Simulation summary

compound, symmetry, system, functional, result
ordered Zr0.5Ti0.5N, R-3m, "point defect Sn_Ti, 1-in-7 replacement", PBE, a-axis length 3.170 Å; c-axis lattice parameter 15.40 Å; average nearest-neighbor distance at the 6-coordinate dopant site 2.213 Å; volume change per atom 2.542 %
ordered CuTe0.5Se0.5 (11-20), P-6m2, d_slab = 10.1 Å, PBE, theoretical band gap 0.00 eV
GaAlO3, R3c, "(11-20) surface, 4.9 Å film", PBE+D3, VBM depth below vacuum 6.74 eV
HfZr2Ti3N6, P1, "point defect V_Zr (q = 0) (site 2 of 2), 36-site supercell", r²SCAN, average outward displacement of the defect's nearest neighbors 0.043 Å; maximum atomic displacement in the host lattice 0.133 Å
B1 hafnium(III) nitride (001), -, d_slab = 11.3 Å, PBE, average nearest-neighbor distance ⟨dNN⟩ 2.232 Å; distance between the top and bottom atomic planes of the slab 9.262 Å; min. internuclear distance 2.167 Å
RuIr (100), C2/m, d_slab = 13.2 Å, r²SCAN, electron work function 5.28 eV
WP, -, "(100) film, about 8 Å thick", PBEsol, a-axis length 3.228 Å; b 6.229 Å; average nearest-neighbor distance ⟨dNN⟩ 2.434 Å; height difference Δz between the highest and lowest atoms 7.406 Å
sinoite (disilicon dinitride oxide), -, "(010) face, d_slab = 5.5 Å", PBE, theoretical min. direct gap 2.805 eV